DFT results

| Formula | Symmetry | System | Functional | Remark | Result |
|---|---|---|---|---|---|
| HfZrCoNi | Amm2 | - | HSE12s | - | lowest zone-center optical phonon frequency (negative if imaginary) 96.79 cm^-1 |
| Cd3Pb2STe4 | R3m | on the lattice of Cd3Hg2STe4 | PET-OMAD-S (machine-learned potential) | - | lowest zone-center optical phonon frequency (negative if imaginary) -28.09 cm^-1 |
| trigonal InGa2N2As | P3m1 | +1.2% biaxial strain parallel to (10-10) | r²SCAN | - | lowest zone-center optical phonon frequency (negative if imaginary) 61.92 cm^-1 |
| tetragonal WIr2Ni | I4/mmm | - | vdW-DF2 | - | lowest zone-center optical phonon frequency (negative if imaginary) 110.2 cm^-1 |
| Y6Cd2AlIn3 | I4mm | - | GGA-PBEsol | - | lowest zone-center optical phonon frequency (negative if imaginary) 52.58 cm^-1 |
| trigonal Fe3Co4Ge2 | P-3m1 | - | PET-OMat-S (machine-learned potential) | - | lowest zone-center optical phonon frequency (negative if imaginary) 113.0 cm^-1 |
| orthorhombic MnAu5 | Cmmm | lattice fixed to that of MnPd5 | GGA-PBEsol | - | lowest zone-center optical phonon frequency (negative if imaginary) 98.08 cm^-1 |
| trigonal GaAl2NP2 | P3m1 | +0.5% biaxial strain parallel to (0001) | r²SCAN | - | lowest zone-center optical phonon frequency (negative if imaginary) 90.71 cm^-1 |
| GaAl3N4 | P3m1 | +1.2% uniaxial strain along [0001] | GGA-PBEsol | - | lowest zone-center optical phonon frequency (negative if imaginary) 129.1 cm^-1; Tr(κL)/3 at room temperature 141.5 W/m-K; phonon thermal conductivity perpendicular to the c-axis at room temperature 173.8 W/m-K; κL along the c axis at room temperature 76.89 W/m-K; average κL at room temperature (isotopically pure) 146.6 W/m-K |
| monoclinic ordered Sn0.25Si0.125Ge0.625 | Cm | +1% biaxial strain parallel to (001) | GGA-PBEsol | - | lowest zone-center optical phonon frequency (negative if imaginary) 44.90 cm^-1 |
| tetragonal TaCu | P4/nmm | - | DFT-LDA | - | lowest zone-center optical phonon frequency (negative if imaginary) 107.8 cm^-1 |
| Mn2CoGa | F-43m | +2.4% biaxial strain in the (111) plane, other dimensions held | GGA-PBEsol | doubtful | lowest zone-center optical phonon frequency (negative if imaginary) 199.5 cm^-1 |
| cinnabar-type CdTe | P3121 | +1% uniaxial strain along [1-100] | r²SCAN | - | lowest zone-center optical phonon frequency (negative if imaginary) 18.14 cm^-1 |
| Cd5S3Se2 | R-3m | - | r²SCAN | - | lowest zone-center optical phonon frequency (negative if imaginary) 40.70 cm^-1 |
| rhombohedral Sr2AsI | R-3m | under uniaxial strain of +3% in the [1-100] direction | GGA-PBEsol | - | lowest zone-center optical phonon frequency (negative if imaginary) 55.30 cm^-1 |
| tetragonal MgSO4 | I-4 | under uniaxial strain of -0.5% in the [001] direction | r²SCAN | - | lowest zone-center optical phonon frequency (negative if imaginary) 88.93 cm^-1 |
| orthorhombic PtNi5 | Cmmm | - | PET-OMat-S (machine-learned potential) | - | lowest zone-center optical phonon frequency (negative if imaginary) 135.2 cm^-1 |
| Zr2VAl3 | R-3m | +2.4% uniaxial strain along [0001], other dimensions held | PET-OMat-S (machine-learned potential) | - | lowest zone-center optical phonon frequency (negative if imaginary) 113.8 cm^-1 |
| trigonal Ca2CuZn6 | P-3m1 | - | SevenNet-l3i5 (machine-learned potential) | - | lowest zone-center optical phonon frequency (negative if imaginary) 67.39 cm^-1 |
| tetragonal Rb2ZnBr4 | I4/mmm | - | AM05 | - | lowest zone-center optical phonon frequency (negative if imaginary) 36.95 cm^-1 |
| tetragonal LuScNb2O8 | I-4m2 | lattice fixed to that of LuScV2O8 | MACE-MPA-0 (machine-learned potential) | - | lowest zone-center optical phonon frequency (negative if imaginary) -56.66 cm^-1 |
| cubic CdO | Fm-3m | ε_biax = -2.25% in the (110) plane, all other strains zero | PET-OMAD-S (machine-learned potential) | - | lowest zone-center optical phonon frequency (negative if imaginary) 284.2 cm^-1 |
| rhombohedral In5NP4 | R3m | under uniaxial strain of +3% in the [0001] direction | SevenNet-0 (machine-learned potential) | - | lowest zone-center optical phonon frequency (negative if imaginary) 33.41 cm^-1 |
| tetragonal Y3Au2Ga | P4/mmm | under uniaxial strain of -0.75% in the [100] direction | r²SCAN | - | lowest zone-center optical phonon frequency (negative if imaginary) 46.22 cm^-1 |
| tetragonal ScZr3 | P4/mmm | - | PET-OMat-S (machine-learned potential) | - | lowest zone-center optical phonon frequency (negative if imaginary) 81.94 cm^-1 |
| TaCoSi | F-43m | - | r²SCAN | - | lowest zone-center optical phonon frequency (negative if imaginary) 268.9 cm^-1; Tr(κL)/3 at room temperature 34.15 W/m-K; average κL at room temperature (isotopically pure) 34.30 W/m-K |
| Ga6PAs5 | P3m1 | - | GGA-PBEsol | - | lowest zone-center optical phonon frequency (negative if imaginary) 38.45 cm^-1 |
| orthorhombic ScGe2 | Cmcm | under uniaxial strain of +1.2% in the [001] direction | r²SCAN | - | lowest zone-center optical phonon frequency (negative if imaginary) 84.71 cm^-1 |
| L12 Ni3Al | - | under uniaxial strain of +2% in the [001] direction | GGA-PBEsol | - | lowest zone-center optical phonon frequency (negative if imaginary) 208.3 cm^-1 |
| monoclinic BiInF4 | C2/c | - | PET-MAD-S 1.6 (machine-learned potential) | - | lowest zone-center optical phonon frequency (negative if imaginary) -80.14 cm^-1 |
| orthorhombic MoNi3 | Pmmm | - | PET-OMat-S (machine-learned potential) | - | lowest zone-center optical phonon frequency (negative if imaginary) 108.4 cm^-1 |
| rhombohedral Pd3Se2 | R32 | - | GGA-PBEsol | - | lowest zone-center optical phonon frequency (negative if imaginary) 120.9 cm^-1; phonon-limited basal-plane resistivity at room temperature 22.89 μΩ·cm; phonon-limited resistivity along the c axis at room temperature 22.34 μΩ·cm; e-ph coupling constant 0.221; electron mean free path λ (300 K) 10.26 nm |